Calculated properties

We ran optB88-vdW//rev-vdW-DF2 on an adlayer of EtCp on Al-terminated Ni2Al3(10-11) (1.93 nm² of surface per periodic cell) (remark: not checked against measurements) and found that its mean formation energy per adsorbate (4.1 per nm², against CH4(g) and H2(g)) is 6.00 eV.

When a Ga atom (bonded to 4 O at 1.85 to 1.89 Å) in amorphous In-Ga oxide (In:Ga = 1:1) (defect-free, quenched sample 6) is calculated with HSE06 on r2SCAN geometries (remark: such values missed their lab check; a learned potential made the glass), the quadrupole coupling C_Q of ⁷¹Ga is -6.8 MHz.

When a Zn atom (bonded to 4 O; 2.29 Å from the defect) at an O vacancy holding two H (charge 0; as two H on metals; the missing O was bonded to 4 Zn; nearest metals Zn at 1.9 Å, Zn at 1.9 Å, Zn at 2.3 Å, Zn at 2.4 Å and Zn at 3.1 Å) in amorphous In-Zn oxide (In:Zn = 1:5) is calculated with LAK on r2SCAN geometries (remark: such values missed their lab check; a learned potential made the glass; the sign means little, as η is near 1), the quadrupole coupling C_Q of ⁶⁷Zn is -26.1 MHz.

When an In atom (bonded to 6 O at 2.07 to 2.33 Å) in amorphous multicomponent oxide with In, Ga and Zn cations in a mole ratio of 3:2:1 (defect-free, melt-quenched sample 6) is calculated with DFT (r2SCAN) (remark: such values missed their lab check, which had only other elements; a learned potential made the glass), the quadrupole coupling C_Q of ¹¹⁵In is 176 MHz and the field-gradient asymmetry η is 0.56.

When niobium incorporated on the silicon sublattice in zinc-blende SiGe (an ordered alloy, charge -1, spin 1, about Td symmetry, nucleus: Nb with 4 Ge at 2.53 Å, part of the defect and with the most spin) is calculated with hybrid DFT (HSE06) (remark: transition-metal guests' couplings missed their lab check; the orbital term is left out, and may be large), the axial ⁹³Nb hyperfine coupling b (A∥ = a + 2b) is 0.00 MHz.

We ran r2SCAN with half a core hole on an O atom (neighbours Ga at 1.87 Å (which has 5 O), Zn at 1.89 Å (4 O), Zn at 1.91 Å (4 O)) in amorphous Ga-Zn-O with Ga:Zn = 2:1 (defect-free quenched configuration #5, spectral broadening 1 eV, measured ZnO peak used as the energy calibration standard) (remark: such values missed their lab check; a learned potential made the glass) and found that its peak energy of the O K-edge absorption (5th of 5 peaks) is 546.6 eV.

We ran r2SCAN ΔSCF on r2SCAN+rVV10 geometries on an O atom (in CH3O3Zn; bonded to O and Zn; accepting an H bond from O) of the adsorbed product of the step O-ZnMe* + O3 → O-Zn(OOOMe)* (earlier: ZnMe2 binds at O-H and loses Me as CH4) on α-cristobalite SiO$_2$(101) surface with 4.9 single silanol groups per nm² (adsorption density 0.61 nm⁻²) (remark: its lab check passed, but had no case like this; the product may have lower forms) and found that its initial-state part of the O 1s shift (relative to the substrate's own line) is 0.54 eV.

We ran PBEsol + non-self-consistent spin-orbit coupling on a freestanding 0.23 nm (111) film of cubic Pt in Fm-3m (conduction along [10-1] at 300 K, thickness of 1 atomic plane) (remark: not checked against measurements) and found that its ballistic conductance per width (Fermi level shifted by -0.2 eV) is 5.54 G₀/nm and its ballistic conductance per width (Fermi level shifted by -0.1 eV) is 4.55 G₀/nm.

When an O atom (bonded to 2 In and 2 Zn; 3.45 Å from the defect) at an O vacancy holding one H (charge +1; as H on metal; the missing O was bonded to 1 In and 3 Zn; nearest metals Zn at 1.8 Å, Zn at 1.8 Å, Zn at 2.0 Å, In at 2.4 Å and Ga at 3.6 Å) in amorphous In-Ga-Zn oxide (In:Ga:Zn = 1:1:4) is calculated with DFT (r2SCAN) (remark: such values missed their lab check; a learned potential made the glass; the sign means little, as η is near 1), the quadrupole coupling C_Q of ¹⁷O is -2.69 MHz and the field-gradient asymmetry η is 0.94.

When Pt(MeCp)Me3 adsorbed on hydroxylated monoclinic HfO2(001), with 7.6 bridging OH per nm² (0.95 intact molecules per nm²) is calculated with rev-vdW-DF2//r2SCAN+rVV10 (remark: not checked against measurements), the adsorption energy (negative if bound) is -0.66 eV.

When an Al atom (bonded to 3 N, and to 3 Mo of the surface) of intact adsorbed Al(NMe2)3 on pristine Mo(110) (adsorption density 0.89 nm⁻²) is calculated with r2SCAN+rVV10, the shortest bond length Al-N is 1.90 Å, the longest bond length Al-N is 1.92 Å, the shortest bond length Al-Mo (to the surface) is 2.65 Å, the longest bond length Al-Mo (to the surface) is 2.74 Å and the height above the adsorbate-free surface's top heavy atom is 2.2 Å.

We ran r2SCAN+rVV10 on baddeleyite-type (P21/c) HfO$_2$ with Ca substituting 3.12% of the cations, dopant-compensating vacancies on 1.56% of the O sites and additional uncompensated vacancies on 3.12% of the O sites (σ = 0, single SQS configuration, Hf$_{31}$CaO$_{61}$) and found that its monoclinic angle is 99.1 degrees and its volume per cation site is 34.27 Å³.

We ran HSE06+D3(BJ)//r2SCAN+rVV10 on Ni_2 on clean rutile TiO$_2$(110) (most stable cluster geometry obtained, surface reaction not included) (remark: the same calculation in r2SCAN+rVV10 missed its lab check; the program warned about an electronic state; depends on the slab's thickness) and found that its binding energy per atom against isolated adatoms (positive if bound) is 0.37 eV and its energy to detach one atom as an isolated adatom is 0.74 eV.

When N trapped at a vacancy of Si in CoSi in P213 (N next to 3 Co, including the vacancy's formation, N taken from N2 gas, removed Si referred to the pure element) is calculated with r2SCAN+rVV10 on rescaled r2SCAN geometries (remark: not checked against measurements), the solution energy (without zero-point energy) is 3.92 eV and the solution energy (with zero-point energy from r2SCAN) is 3.92 eV.

When interstitial Zn in amorphous La$_2$O$_3$ (charge state 0, averaged over the lowest-energy site in each cell) is calculated with DFT (r2SCAN) (remark: this method missed its lab check; a learned potential made the glass; charge or spin leaves the guest in some cells), the distance from Zn to its nearest atom is 1.97 Å.

When the recoil ejection of AlF from the surface of F/Al(111) at a coverage of 1.2 atoms/nm² (whole AlF group kicked along the outward surface normal, 6 Al–Al bonds to the surface, group's Al atom 1.69 Å below the topmost atom, 0.83 nm² cell, 0 K) is calculated with r2SCAN molecular dynamics (remark: this method missed its lab check on differences between elements' cohesive energies; the threshold for a recoil of one of its atoms alone could be quite different), the threshold recoil energy is 2.56 eV and the ratio of the threshold recoil energy to the frozen-atom removal energy is 1.11.

When orthorhombic TiSi$_2$ (titanium silicide) in Fddd (C54 phase with b < a < c, strained uniaxially along the (010) normal, no lateral cell relaxation) is calculated with DFT (r2SCAN) (remark: past the first instability in r2SCAN), the strain energy (at 18% tensile strain) is 305.3 meV/atom, the strain energy (at 19.4% tensile strain) is 340.9 meV/atom, the strain energy (at 21% tensile strain) is 382.8 meV/atom and the strain energy (at 24% tensile strain) is 458.8 meV/atom.

When a free-standing 0.64 nm diameter [10-10] nanowire of Pd2Al3 in P-3m1 (15 atoms per repeat, as Al9Pd6) is calculated with PBEsol on rescaled r2SCAN geometries (remark: this method missed its lab check on elements' work functions; partly reconstructed from the ideal cut), the work function is 4.28 eV.

When the reaction Ru(PhEt)(chd)* → Ru(chd)* + PhEt* on Ru(0001) precovered with 7.5 O per nm² (1.59 nm² cell, PhEt: ethylbenzene, chd: 1,3-cyclohexadiene) is calculated with r2SCAN+rVV10//rev-vdW-DF2 (remark: the same calculation in rev-vdW-DF2 missed its lab check on clean surfaces' barriers; any barrier to entering the layer is left out), the energy of the transition state relative to the gas-phase reactant is -0.13 eV.

When a free-standing 0.85 nm diameter [001] nanowire of Ta2Si in I4/mcm (18 atoms per repeat, as Ta12Si6) is calculated with PBEsol on rescaled r2SCAN geometries (remark: not checked against measurements), the excess energy over the bulk crystal (0 K) is 1.560 eV/atom and the excess energy per nominal surface area (0 K) is 3.35 J/m².

We ran hybrid DFT (HSE06) on the gallium–scandium complex ($\mathrm{Ga_{Mg}}$–$\mathrm{Sc_{Mg}}$) in MgO (magnesium oxide) (charge -1, spin 1/2, about C2v symmetry, nucleus: Ga with 6 O at 2.19 to 2.44 Å, part of the defect, 2.71 Å from the atom with the most spin) (remark: the isotropic part lacks core polarization) and found that its principal ⁶⁹Ga hyperfine value (smallest in size) is -560 MHz, its principal ⁶⁹Ga hyperfine value (middle in size) is -578 MHz and its principal ⁶⁹Ga hyperfine value (largest in size) is -597 MHz.

When boron incorporated on the selenium sublattice in antimonselite (Sb$_2$Se$_3$) (at the 4c position, 5 × Sb at ⟨d⟩ = 3.00 Å) is calculated with DD-RSH-CAM, the transition level above valence band (+3/+1) is 0.98 eV, the transition level below conduction band (+3/+1) is 0.40 eV, the transition level above valence band (+1/-1) is 1.03 eV, the transition level below conduction band (+1/-1) is 0.34 eV, the transition level above valence band (-1/-3) is 1.04 eV and the transition level below conduction band (-1/-3) is 0.33 eV.

We ran transition-state theory on ωB97M-V//r2SCAN+rVV10 on the ligand transfer F* + HCOOH → HCOO* + HF, which hands HCOO to a top Ga atom (originally bonded to 5 F) on 5-coordinated surface site of GaF$_3$ (01-12) (simulation cell with a 2.01 nm² cross-section parallel to the surface) (remark: r2SCAN+rVV10 missed its lab check on barriers; a lower path may exist) and found that its log10 of the rate constant of crossing the barrier in s⁻¹ (from the adsorbed state, 150 °C) is -2.8, its log10 of the rate constant of crossing the barrier in s⁻¹ (from the adsorbed state, 250 °C) is 0.1 and its log10 of the rate constant of crossing the barrier in s⁻¹ (from the adsorbed state, 350 °C) is 2.1.

When GaSb (F-43m) with Se on 1.56% of the Sb sites (2.7×10²⁰ cm⁻³) (periodic array of neutral dopants, at the undoped r2SCAN+rVV10 lattice, no spin-orbit coupling) is calculated with LAK on r2SCAN geometries (remark: the same calculation in HSE06 missed its lab check; the sampled k-points may miss some valleys), the rise of the absorption edge (undoped host with as many electrons in jellium) is 0.384 eV, the optical effective mass (undoped host with as many electrons in jellium) is 0.162 m_e and the unscreened plasma energy (undoped host with as many electrons in jellium) is 1.53 eV.